{"formula": "amorphous InGaZnO4 of low density (5.53 g/cm³)", "case": "O atom (of a hydroxyl; neighbours In at 2.09 Å (which has 5 O), In at 2.14 Å (6 O), In at 2.52 Å (7 O); H at 0.996 Å; 1.0 Å from the defect) at interstitial H (charge +1; as a hydroxyl; nearest metals Zn at 2.5 Å, In at 2.6 Å, In at 2.6 Å, In at 2.7 Å and Ga at 2.9 Å)", "xc": "HSE06 ΔSCF on r²SCAN geometries", "remark": "a learned potential made the glass; without the cell's charged background, about 0.2 eV higher per unit of positive charge", "O 1s core-level binding energy shift relative to the O average in the defect-free film [eV]": 1.00}
{"formula": "a-In-Zn-O (cation ratio In:Zn = 2:1)", "case": "O atom (of a hydroxyl; neighbours Zn at 2.05 Å (which has 4 O), In at 2.21 Å (6 O), Zn at 2.30 Å (5 O); H at 0.996 Å; 1.0 Å from the defect) at interstitial H (charge +1; as a hydroxyl; nearest metals Zn at 2.4 Å, In at 2.7 Å, In at 2.7 Å, Zn at 2.8 Å and In at 2.9 Å)", "xc": "r²SCAN ΔSCF", "remark": "a learned potential made the glass; includes a lasting rearrangement of the glass; without the cell's charged background, about 0.2 eV higher per unit of positive charge", "O 1s core-level binding energy shift relative to the O average in the defect-free film [eV]": 1.32}
{"formula": "hydroxylated α-cristobalite SiO2(101) (single silanols, 4.9 OH/nm²)", "case": "O atom (in C2H7HfO3Zn; bonded to H and Hf; accepting an H bond from O) of the adsorbed product of the step Hf-O-H* + ZnEt2 → Hf-O-ZnEt* + C2H6 (earlier: HfCl4 binds at O-H and loses Cl as HCl, then H2O replaces the grafted group's Cl with OH, releasing HCl (three times)), coverage 0.61 per nm²", "xc": "PBEsol ΔSCF on r²SCAN+rVV10 geometries", "remark": "not checked against measurements; the product may have lower forms", "O 1s BE shift from O with 2 bonded H neighbors in H2O vapor [eV]": -2.15}
{"formula": "monoclinic HfO2", "sg": "P21/c", "case": "Ti on Hf's site next to a vacancy of O, charge +2, on the O site with 3 Hf at 2.04 to 2.14 Å, atom: O with 1 Ti at 1.90 Å and 2 Hf at 2.18 to 2.19 Å, 1.9 Å from the defect", "xc": "HSE06 ΔSCF on r²SCAN geometries", "remark": "such values missed their lab check", "ΔEB(O 1s) relative to the same site in the perfect lattice [eV]": 0.55, "O 1s core-level binding energy shift relative to the average over O sites in the perfect crystal [eV]": 0.29}
{"formula": "amorphous InGaZn4O7 capped with amorphous HfO2", "case": "O atom (bonded to 1 Zn at 1.96 Å and 2 Hf at 2.05 to 2.24 Å; 0.1 Å into the amorphous InGaZn4O7 from the interface) in a stack", "xc": "PBEsol ΔSCF on HSE06 geometries", "remark": "atoms' shifts narrowly missed their lab check; one small model of the interface", "O 1s binding energy shift relative to the average inside the amorphous InGaZn4O7 [eV]": -0.71, "O 1s BE shift due to initial-state effects, relative to the average BE inside the a-InGaZn4O7 layer [eV]": -0.82, "final-state (relaxation) component of the O 1s chemical shift referenced to the mean peak position inside the amorphous InGaZn4O7 [eV]": 0.11}
{"formula": "a-In-Ga-O (cation ratio In:Ga = 3:1)", "case": "O atom (neighbours Ga at 1.81 Å (which has 4 O), In at 2.12 Å (5 O), In at 2.16 Å (5 O); 3.39 Å from the defect) at an O vacancy (charge 0; the missing O was bonded to 4 In; nearest metals In at 1.9 Å, In at 2.1 Å, In at 2.3 Å, In at 3.0 Å and Ga at 3.2 Å)", "xc": "LAK ΔSCF on r²SCAN geometries", "remark": "not checked against measurements; a learned potential made the glass; it may ionize in a larger cell", "O 1s core-level binding energy shift relative to the O average in the defect-free film [eV]": -0.31}
{"formula": "bare Ir(111)", "case": "O atom (bonded to C, and to Ir of the surface) of intact adsorbed acetic acid, coverage 0.98 per nm²", "xc": "PBEsol ΔSCF on r²SCAN+rVV10 geometries", "remark": "not checked against measurements", "O 1s XPS chemical shift referenced to O bonded to C in the free AcOH molecule after addition of the adsorbate-free surface's work function [eV]": -0.46}
{"formula": "orthorhombic-phase Hf0.5Zr0.5O2 layer contacted on both sides by tungsten (001)", "case": "O atom (bonded to 2 Zr at 2.10 to 2.13 Å and 2 Hf at 2.15 to 2.35 Å; 4.4 Å into the orthorhombic Hf0.5Zr0.5O2 from the electrode's outer plane that the polarization points away from) in a stack", "xc": "LAK ΔSCF on r²SCAN geometries", "remark": "atoms' shifts narrowly missed their lab check; one small model of the interface; the shift's zero is unsure by a few tenths of an eV", "ΔEB(O 1s) relative to the average at 3–5.5 Å from the metal in orthorhombic Hf0.5Zr0.5O2 [eV]": 0.54}
{"formula": "Si(001)–Si2N2O interface", "case": "O atom (bonded to 2 Si at 1.60 to 1.62 Å with an angle of 116°; 2.6 Å from the defect's centre; 4.1 Å into the amorphous Si2N2O from the interface) at a Si dangling bond (backed by two N and one O) with added OH (charge 0; 3.9 Å into the amorphous Si2N2O from the interface) in a stack", "xc": "HSE06 ΔSCF", "remark": "atoms' shifts narrowly missed their lab check; one small model of the interface", "O 1s CLS vs. the same atom with the defect absent [eV]": 0.39}
{"formula": "amorphous multicomponent oxide with In, Ga and Zn cations in a mole ratio of 1:1:2", "case": "O atom (of a hydroxyl; neighbours Ga at 1.85 Å (which has 4 O), In at 2.16 Å (5 O); H at 0.990 Å; 0.99 Å from the defect) at interstitial H (charge +1; as a hydroxyl; nearest metals Ga at 2.4 Å, Ga at 2.6 Å, In at 2.8 Å, Zn at 3.1 Å and In at 3.3 Å)", "xc": "HSE06 ΔSCF on r²SCAN geometries", "remark": "a learned potential made the glass; without the cell's charged background, about 0.2 eV higher per unit of positive charge", "O 1s core-level binding energy shift relative to the O average in the defect-free film [eV]": 1.69}
{"formula": "Si(001)–Si4O5N2 interface", "case": "O atom (bonded to 2 Si at 1.61 to 1.62 Å with an angle of 148°; 3.0 Å from the defect's centre; 2.6 Å into the amorphous Si4O5N2 from the interface) at an N dangling bond (backed by two Si) with S in place of the N (charge 0; 4.8 Å into the amorphous Si4O5N2 from the interface) in a stack", "xc": "HSE06 ΔSCF", "remark": "atoms' shifts narrowly missed their lab check; one small model of the interface", "O 1s CLS vs. the same atom with the defect absent [eV]": 0.06}
{"formula": "nitrided SiO2 film on the Si(001) substrate", "case": "O atom (bonded to 2 Si at 1.62 to 1.66 Å with an angle of 144°; 3.2 Å from the defect's centre; 1.7 Å into the amorphous SiO2 from the interface) at a Si dangling bond (backed by three Si, a model of the Pb1 centre) (charge -1; 0.3 Å into the Si from the interface) in a stack", "xc": "r²SCAN ΔSCF on HSE06 geometries", "remark": "atoms' shifts narrowly missed their lab check; one small model of the interface", "O 1s BE shift (reference: mean peak position inside the amorphous SiO2, defect absent) [eV]": -1.32}
{"formula": "α-SnO", "sg": "P4/nmm", "case": "vacancy of Sn, charge -2, atom: O with 3 Sn at 2.09 to 2.12 Å, 2.5 Å from the defect", "xc": "r²SCAN ΔSCF", "remark": "such values missed their lab check", "O 1s core-level binding energy shift from the defect-free crystal [eV]": -0.81, "initial-state O 1s binding-energy shift with respect to the pristine crystal [eV]": -0.99, "core-hole screening component of the oxygen 1s XPS chemical shift vs. the defect-free crystal [eV]": 0.18}
{"formula": "amorphous In-Ga-Zn oxide (In:Ga:Zn = 10:1:1)", "case": "O atom (neighbours In at 2.08 Å (which has 6 O), In at 2.18 Å (6 O), In at 2.26 Å (6 O), In at 2.63 Å (5 O); 2.6 Å from the defect) at an O vacancy (charge 0; the missing O was bonded to 2 In and 1 Zn; nearest metals In at 1.7 Å, In at 1.9 Å, Zn at 2.1 Å, In at 3.4 Å and In at 3.5 Å)", "xc": "r²SCAN ΔSCF", "remark": "not checked against measurements; a learned potential made the glass; it may ionize in a larger cell", "O 1s core-level binding energy shift relative to the O average in the defect-free film [eV]": -0.36}
{"formula": "α-Al2O3", "sg": "R-3c", "case": "Cl on O's site next to interstitial O, charge +1, atom: O with 1 O at 1.42 Å and 2 Al at 1.74 to 1.91 Å, part of the defect", "xc": "HSE06 ΔSCF on r²SCAN geometries", "remark": "such values missed their lab check", "O 1s core-level binding energy shift from the defect-free crystal [eV]": 1.91}
{"formula": "beta-Si3N4", "case": "O replacing N neighboring Al replacing Si, charge 0, on the N site with 3 Si at 1.73 Å, atom: O with 2 Si at 1.74 Å and 1 Al at 1.89 Å, part of the defect", "xc": "PBEsol ΔSCF on r²SCAN geometries", "remark": "such values missed their lab check", "O 1s binding energy minus that of oxygen substituting for nitrogen in charge state +1 [eV]": -0.92}